Pb₂Bi₂S₅ [No. 164] (ordering with P3̄m1 symmetry, 0% of pairs unlike) was studied in r2SCAN+rVV10 (remark: doubtful: it includes the strain energy of another functional's geometry), where its configurational energy relative to the ordered P3̄m1 structure containing 29% unlike pairs equals 163.6 meV per atom.